First-principles data

We ran ωB97M-V//ωB97X-D3(BJ) on dissociative electron attachment to gas-phase SiHF₃ yielding SiHF₂⁻ + F (remark: not checked against measurements) and found that its thermochemical threshold energy at 0 K is 5.18 eV.

We ran ωB97X-D3(BJ) on the gas-phase oxidative addition Mo(CH2CHCH2)Cp(CO) + CH3OH → MoH(CH2CHCH2)(CH3O)Cp(CO) and found that its reaction entropy at 298 K and 1 bar is -185.9 J/(mol K) and its zero-point contribution to the reaction enthalpy is 2.5 kJ/mol.

When the etch step (*O)2SiF2 + FNO(g) → (*O)SiF3 + *ONO (FNO breaking the Si-O back bond; once the site has reacted with 1 HF) on (101) surface of α-cristobalite SiO₂ with 4.9 fluorine atoms per square nanometer (1.63 nm² cell) is calculated with HSE06-D3(BJ)//r2SCAN+rVV10 with a ωB97M-V cluster correction (remark: r2SCAN+rVV10 missed its lab check on barriers; a lower path may exist), the activation barrier (from the adsorbed state) is 0.69 eV, the transition-state energy (relative to the separated reactants) is 0.53 eV, the reverse barrier is 0.58 eV and the overall barrier (largest rise from any state to a later one) is 0.69 eV.

When gaseous GeCl2 (name: germanium dichloride) is calculated with PBE0-D3(BJ)//ωB97X-D3(BJ) (remark: not checked against measurements), the adiabatic ionization energy is 10.03 eV, the vertical electron affinity is 1.22 eV, the adiabatic electron affinity is 1.48 eV and the anion vertical detachment energy is 1.68 eV.

We ran harmonic transition-state theory on RPBE//rev-vdW-DF2 on the elementary step MoF₂* → MoF* + F* on N-covered Mo(110) with 8.0 preadsorbed N atoms per nm² (1.12 nm² cell) (remark: the surface itself rearranges; only an estimate, as no saddle converged) and found that its log10 of the forward rate constant in s⁻¹ (200 °C) is 9.5, its log10 of the forward rate constant in s⁻¹ (300 °C) is 10.0, its log10 of the forward rate constant in s⁻¹ (400 °C) is 10.4 and its log10 of the backward rate constant in s⁻¹ (300 °C, per site at unit coverages) is 12.9.

When P substituting for Ti at the coincidence interface of C54 TiSi2(001) with Si-terminated 3C-SiC(111) (one solute atom per 0.59 nm², matched at 3:7 surface cells, rotated by 10.7°, SiC strained by 1.6% and 1%, with a the shortest axis and c the longest) is calculated with DFT (PBEsol) (remark: not checked against measurements; an idealized interface, with no sites tried inside the SiC; the two sides sheared, so it depends on the coverage; the solute relaxes over 1 Å off that site), the segregation energy from a substitutional site in bulk TiSi2 (negative if bound) (most stable site) is -2.43 eV.

When the intermediate in the aqueous cleavage of the Si-Cl bond of Si(SiH3)3-Cl (a cluster model of silicon after a halogen's etch) by F⁻ (1 further explicit water, etchant at 1 mol/L, associative path; at this point: adduct) is calculated with ωB97M-V/SMD//B3LYP-D4, the Si-Cl Wiberg bond order (bond to the leaving group) is 0.24, the intrinsic atomic orbital charge on the central Si is 0.47 e, the intrinsic atomic orbital charge on the leaving Cl is -0.71 e and the Si-F Wiberg bond order (new bond) is 0.47.

When the gas-phase dissociation Zr(tBu)Cl3⁻ → Zr(tBu)Cl2 + Cl⁻ is calculated with ωB97M-V//ωB97X-D3(BJ) (remark: not checked against measurements), the dissociation energy at 0 K is 2.70 eV.

We ran PBEsol ΔSCF on r2SCAN+rVV10 geometries on an N atom (in C6H19N2Si, which has no bond to the surface; bonded to H, 2 C and Si; donating an H bond to O) of reacted SiMe2(NMe2)2 (turned into C6H19N2Si (with H from the slab, with no bond to the surface)) on O/TiN(111) (1 ML in bulk-continuation N sites, 1/3 of the O present as OH) (coverage 1.08 per nm²) (remark: its lab check passed, but had no case like this; an idealized termination; other products may be lower; the hole is probably overscreened in this small cell; a charge-transfer final state, so the main line may lie higher) and found that its core-level N 1s binding energy (from the Fermi level, calibrated to one measured line) is 402.00 eV and its core-level N 1s binding-energy shift (relative to the substrate's own line) is 4.57 eV.

We ran r2SCAN on HSE06 geometries on the vacancy–As complex (V_C–As_Si) in 4H-carborundum (4H polytype, charge 0, spin 1/2, on the hexagonal site of Si and the quasi-cubic site of C, about Cs symmetry, nucleus: C with 4 Si at 1.87 to 1.91 Å, 4.8 Å from the atom with the most spin, mean of 2 alike) and found that its net spin on the atom (in its Voronoi cell) is 0.040 electrons.

We ran LDA on r2SCAN+rVV10 geometries on a free-standing (101) film of 8 cation layers cut from polar orthorhombic (Pca21) HfO2 (polar axis c, with 1 HCl taken up on each face per 36 Å² cell) (remark: not checked against measurements) and found that its energy of the crystal that it was cut from relative to the bulk monoclinic (P21/c) phase is 48.6 meV per cation.

We ran DFT (r2SCAN) on the H–C complex (Hᵢ–C_As) in zinc-blende gallium monoarsenide (charge 0, C3v symmetry, local vibrational mode: the 3rd highest of 4, 2-fold degenerate) and found that its isotope shift of the harmonic wavenumber (D in place of the defect's H) is -78.1 cm-1, its harmonic H/D wavenumber ratio (D in place of the defect's H) is 1.163 and its isotope shift of the harmonic wavenumber (¹³C in place of ¹²C at the defect's C) is -16.4 cm-1.

We ran DFT (r2SCAN) on migration of the aluminum self-interstitial along the Σ3 (112) symmetric grain boundary ([11̄0] tilt axis) in CsCl-type RuAl (remark: not checked against measurements; the defect's lowest form includes an antisite, and might come apart; a path might leave an antisite behind) and found that its migration barrier in the easiest direction minus the bulk's is -0.12 eV and its migration barrier in the easiest direction minus the bulk's, plus the segregation energy is -1.06 eV.

When the initial uptake of (benzene)(1,3-cyclohexadiene)ruthenium after the inhibitor bis(dimethylamino)dimethylsilane (100 Pa; a layer with a one-molecule gap in each cell wherever it stays) on bare TiN(100) versus amorphous Si3N4 with 4.3 NH2 and 4.3 NH per nm² (precursor at 10 Pa) is calculated with transition-state theory on optB88-vdW//r2SCAN+rVV10 (no better than guessing on published processes) (remark: r2SCAN+rVV10 missed its lab check on sticking probabilities; first steps on ideal surfaces, not a film's selectivity; one patch of a glass that a learned potential made; the limits are for a further step that takes 1 s or no time; the slab has a lower form; this approach missed its lab check on selectivity; uptake on Si3N4 may be too low; uptake on TiN(100) is rough), the lower limit of log10 of the uptake rate on TiN(100) over that on Si3N4 (150 °C) is 11.7, the lower limit of log10 of the uptake rate on TiN(100) over that on Si3N4 (250 °C) is 10.0, the lower limit of log10 of the uptake rate on TiN(100) over that on Si3N4 (350 °C) is 9.5, the upper limit of log10 of the uptake rate on TiN(100) over that on Si3N4 (150 °C) is 17.1, the upper limit of log10 of the uptake rate on TiN(100) over that on Si3N4 (250 °C) is 17.2 and the upper limit of log10 of the uptake rate on TiN(100) over that on Si3N4 (350 °C) is 16.9.

When the reaction Hacac → acac* + H* (by O-H scission; Hacac = acetylacetone (enol)) on hydroxylated monoclinic ZrO2(-111), with 4.5 bridging OH per nm² (1.33 nm² cell, gas at 10 Pa) is calculated with transition-state theory on optB88-vdW//r2SCAN+rVV10 (remark: r2SCAN+rVV10 missed its lab check on sticking probabilities; a lower path may exist; the product can fall back, so it assumes a further step that takes 1 s), the log10 of the net rate per site in s⁻¹, ignoring competing reactions (150 °C) is 3.4, the log10 of the net rate per site in s⁻¹, ignoring competing reactions (250 °C) is 0.1, the log10 of the net rate per site in s⁻¹, ignoring competing reactions (350 °C) is -2.2 and the log10 of the net rate per site in s⁻¹, ignoring competing reactions (450 °C) is -3.9.

We ran DFT (r2SCAN) on an O atom (bonded to 2 In and 1 Ga; 3.24 Å from the defect) at interstitial H (charge -1; as a hydroxyl; nearest metals Zn at 2.2 Å, Ga at 2.4 Å, Ga at 2.6 Å, In at 2.7 Å and Ga at 3.1 Å) in amorphous InGaZnO4 (remark: not checked against measurements; a learned potential made the glass; the structure isn't a minimum in HSE06; metals trap two of the electrons, and in HSE06 such forms are almost never as stable as charge +1; includes a lasting rearrangement of the glass; without the cell's charged background, about 0.2 eV higher per unit of positive charge; with the core hole its sign may differ) and found that its initial-state O 1s binding-energy shift (relative to its element's mean in the defect-free film) is -0.32 eV and its initial-state O 1s binding-energy shift (relative to the same atom without the defect) is -0.17 eV.